Simulation summary

crystal & method & remark & reaction energy (each species adsorbed separately) [eV] \\
\hline
*CNC(CH3)NC + *O → *CNC(CH2)NC + *OH on Ni(111) & RPBE//rev-vdW-DF2 & not checked against measurements & 0.94 \\